Calculated properties

When the gas-phase dissociation SiH3(dmae) → SiH2(dmae) + H (dmae: 2-dimethylaminoethoxo) is calculated with r2SCAN-D4//ωB97X-D3(BJ) (remark: not checked against measurements), the 0 K bond dissociation energy is 3.60 eV.
When the ligand transfer F* + Si(CH3)4 → CH3* + SiF(CH3)3, which hands CH3 to a top Al atom (originally bonded to 4 F and 2 O) on amorphous form of AlOF (1.39 nm² cell) is calculated with HSE06-D3(BJ)//r2SCAN+rVV10 (remark: r2SCAN+rVV10 missed its lab check on barriers; one site of one small amorphous model; the starting site has a lower form), the energy barrier from the adsorbed state is 2.11 eV, the transition-state energy relative to the separated reactants is 1.42 eV, the reverse activation barrier relative to the adsorbed products is 1.01 eV and the overall barrier including desorption (largest rise from any state to a later one) is 2.11 eV.
When YNi4B (No. 191) is calculated with LAK (remark: not checked against measurements), the Sharvin conductance per unit area through the (0001) plane is 0.627 ×10¹⁵ S/m², the Sharvin conductance per unit area through the (10-10) plane is 0.334 ×10¹⁵ S/m², the Sharvin conductance per unit area through the (11-20) plane is 0.338 ×10¹⁵ S/m², the Sharvin conductance per unit area through the (10-11) plane is 0.481 ×10¹⁵ S/m² and the orientation-averaged ballistic conductance per unit area is 0.474 ×10¹⁵ S/m².
When the H-elimination step cyclo[C(CCH)CHCHCHCH]* → cyclo[C(CCH)CCHCHCH]* + H* on a CoAl(110) slab with Al/Co termination is calculated with optB88-vdW//rev-vdW-DF2 (remark: not checked against measurements), the reaction energy with each species adsorbed separately is -0.01 eV.
We ran B2GP-PLYP-D3(BJ)//ωB97X-D3(BJ) on gas-phase Cl⁺ formation via e⁻ + OsCl → Os + Cl⁺ + 2e⁻ (remark: not checked against measurements; includes a large, rough spin-orbit shift) and found that its 0 K thermochemical threshold energy is 16.42 eV.
When tricarbonyl(2,3-dimethylbutadiene)ruthenium adsorbed on a full inhibitor layer of acetic acid (bound by AcOH → C2H3O2* + ½ H2; 7.6 per nm²) on bare Ru(0001) (1.57 nm² cell) is calculated with r2SCAN+rVV10 (remark: not checked against measurements), the molecular adsorption energy (negative if bound) is -0.45 eV.
When the reaction Mo(NtBu)2(NMe2)2 → Mo(NtBu)2(NMe2)* + NMe2* (Mo(NtBu)2(NMe2)2 = bis(tert-butylimido)bis(dimethylamido)molybdenum) at a full inhibitor layer of acetic acid (bound by AcOH → C2H3O2* + ½ H2; 5.6 per nm²) on TiN(100) (clean surface) (1.78 nm² cell) is calculated with rev-vdW-DF2//r2SCAN+rVV10 (remark: not checked against measurements; a higher saddle may lie on the way; a surface atom is drawn up, over an unknown barrier; from a constrained structure, not a true saddle; its electronic state is in doubt; the inhibitors move aside, over an unknown barrier), the reaction barrier from the adsorbed state is 3.79 eV.
We ran PBEsol ΔSCF on r2SCAN+rVV10 geometries on an N atom (bonded to C and Ta) of gaseous (tert-butylimido)tris(ethylmethylamido)tantalum (Ta(NtBu)(NEtMe)3) (isolated molecule) (remark: its lab check passed, but lacked some of these elements) and found that its nitrogen 1s ionisation energy referred to the vacuum level and calibrated against one measured line is 401.77 eV and its ΔBE(N 1s) vs. gas-phase NH3 (reference N bonded to 3 H) is -3.75 eV.
We ran r2SCAN on interstitial H in a non-crystalline In-Ga-Zn mixed oxide (In:Ga:Zn = 2:3:1 by moles of metal) (charge -1, as a hydroxyl whose O is bonded to Ga at 1.93 Å, In at 2.14 Å, with the next O 1.74 Å from H) (remark: a learned potential made the glass; this method's wavenumbers just missed their lab check) and found that its harmonic wavenumber of the O–H stretching mode is 3410 1/cm, its interatomic distance of the O–H bond is 0.977 Å and its H Bader charge is 0.61 e.
When dicarbonyl(cyclopentadienyl)cobalt adsorbed on OH-terminated amorphous Al2O3 (7.2 OH nm⁻²) (1.11 nm² cell) is calculated with transition-state theory on HSE06-D3(BJ)//r2SCAN+rVV10 (remark: not checked against measurements; includes a surface proton's move; one patch of a glass that a learned potential made; the slab has a lower form), the Arrhenius parameter Ea of molecular desorption at 250 °C is 0.81 eV, the common logarithm of k_des in s⁻¹ for the molecularly adsorbed species leaving intact at 150 °C is 8.3, the common logarithm of k_des in s⁻¹ for the molecularly adsorbed species leaving intact at 250 °C is 10.2, the common logarithm of k_des in s⁻¹ for the molecularly adsorbed species leaving intact at 350 °C is 11.5 and the common logarithm of k_des in s⁻¹ for the molecularly adsorbed species leaving intact at 450 °C is 12.3.
When an intermediate of the gas-phase ligand exchange Rh(hfac)(CO)2 + AlH3 → RhH(CO)2 + AlH2(hfac) (singlet, with both the old and the new bonds; hfac: hexafluoroacetylacetonate) is calculated with ωB97M-V//ωB97X-D3(BJ) (remark: not checked against measurements), the ΔH(298 K) relative to separated reactants is -130.4 kJ/mol.
When a Ti interstitial defect in beta-Si3N4 (charge +2, spin 1, about S6 symmetry) is calculated with r2SCAN on HSE06 geometries, the total spin population on the N atoms is 0.15 electrons, the total spin population on the Si atoms is 0.10 electrons and the total spin population on the Ti atoms is 1.75 electrons.